First-principles data

Hf4Co2Cu [R-3m]
functional: vdW-DF3-opt2
electronic density of states near the Fermi level (within about 0.2 eV): 1.017 states/eV per atom

CoAlSn [Pnma, #62]
functional: optPBE-vdW
remark: doubtful: it includes the strain energy of another functional's geometry
ΔH_f: -0.2 eV/atom

Ag3Sb2 [Ibam]
functional: MACE-MPA-0 (machine-learned potential)
remark: without LO-TO splitting
ω_max(Γ): 146 cm⁻¹

SeO2 [Pmc2_1, #26]
functional: B1WC
calculated smallest valence-to-conduction band gap at the same k-point: 5.364 eV